Computed values

Within r²SCAN+U with 0.7 eV on Mo, the (42-1) surface of Gd2MoO6 (C2/c) (on: anion, u: Mo 0.7) is found to have a ΔE_H* (anion site) of -0.87 eV.
Ba2CoO4 (001) (P2_1/c) was studied in DFT (r2SCAN), where its ΔE_H* (anion site) equals -1.13 eV.
Within r²SCAN+U, the (0001) surface of RbFeMo2O8 (P-3m1) is found to have a ΔE_H* (anion site) of -0.09 eV.
M'-yttrium tantalate (010) was studied in DFT (r2SCAN), where its ΔE_H* (anion site) equals 1.57 eV.
Within r²SCAN+U, ilmenite-type manganese metastannate (0001) is found to have a ΔE_H* (anion site) of 1.22 eV.
Within DFT (r2SCAN), murdochite-type Ni6MnO8 (100) (Fm-3m) is found to have a ΔE_H* (anion site) of -0.63 eV.
Within DFT (r2SCAN), the (111) surface of Sb2O3 (Fd-3m) is found to have a ΔE_H* (anion site) of 1.54 eV.
A (0001)-oriented surface of barium orthovanadate (Ba3V2O8) (R-3m) was studied in DFT (r2SCAN), where its ΔE_H* (anion site) equals 1.12 eV.
The (110) surface of HfV2O6 (Pbcn) (on: anion) was studied in r²SCAN+U, where its ΔE_H* (anion site) equals -0.95 eV.
Within r²SCAN+U, Ca4CoO6 (11-20) (R-3c) is found to have a ΔE_H* (anion site) of -1.82 eV.
The (100) surface of NiTeO4 (P21/c) (on: anion) was studied in r²SCAN+U, where its ΔE_H* (anion site) equals -0.67 eV.
Within r²SCAN+U, Ti15VO24 (011) (P1) is found to have a ΔE_H* (anion site) of 0.41 eV.
A (011)-oriented surface of magnesium chromate (MgCrO4) (Cmcm) was studied in DFT (r2SCAN), where its ΔE_H* (anion site) equals -0.60 eV.
NaGdTiO4 (011) (Pbcm) (on: anion) was studied in r²SCAN+U, where its ΔE_H* (anion site) equals 0.28 eV.
Within DFT (r2SCAN), Ca2Mn3O8 (100) (C2/m) (on: anion) is found to have a ΔE_H* (anion site) of -0.41 eV.
β′-molybdenum trioxide (001) (on: anion, u: Mo 4) was studied in r²SCAN+U with 4 eV on Mo, where its ΔE_H* (anion site) equals -1.18 eV.
Within r²SCAN+U, triclinic zinc molybdate (01-1) is found to have a ΔE_H* (anion site) of -0.08 eV.
Cr2UO6 (10-11) (P-31m) was studied in DFT (r2SCAN), where its ΔE_H* (anion site) equals -1.50 eV.
Within r²SCAN+U, LTO La2NiO4 (001) is found to have a ΔE_H* (anion site) of -0.03 eV.
Within r²SCAN+U, the (001) surface of CaAgVO4 (Pnma) is found to have a ΔE_H* (anion site) of 0.13 eV.
Within r²SCAN+U, the (010) surface of γ-CoV2O6 (P-1) is found to have a ΔE_H* (anion site) of -0.36 eV.
Within r²SCAN+U with 1.5 eV on Fe, inverse spinel nickel ferrite (110) (Imma) (on: anion, u: Fe 1.5) is found to have a ΔE_H* (anion site) of -2.04 eV.
Within r²SCAN+U, the (010) surface of Ba4MnTiO8 (Cmmm) is found to have a ΔE_H* (anion site) of -1.08 eV.
Within r²SCAN+U, zircon gadolinium vanadate (100) (on: anion) is found to have a ΔE_H* (anion site) of -0.01 eV.
Within DFT (r2SCAN), Sc4Ti3O12 (0001) (R-3) (on: anion) is found to have a ΔE_H* (anion site) of 0.67 eV.
2H-silver ferrite (10-10) was studied in r²SCAN+U, where its ΔE_H* (anion site) equals -0.57 eV.
MgV2O5 (023) (Cmcm) was studied in r²SCAN+U, where its ΔE_H* (anion site) equals -0.72 eV.
Cd2Mn3O8 (100) (C2/m) was studied in DFT (r2SCAN), where its ΔE_H* (anion site) equals -0.34 eV.
Li2CoSi4O10 (001) (P2_12_12_1) was studied in r²SCAN+U, where its ΔE_H* (anion site) equals -0.08 eV.
The (01-12) surface of Sr2BiSbO6 (R-3) (on: anion) was studied in DFT (r2SCAN), where its ΔE_H* (anion site) equals -0.71 eV.
A (11-20)-oriented surface of magnesium hafnate (MgHfO3) (R3c) was studied in DFT (r2SCAN), where its ΔE_H* (anion site) equals 0.79 eV.
Within r²SCAN+U, the (001) surface of MnVO4 (Imma) is found to have a ΔE_H* (anion site) of -0.95 eV.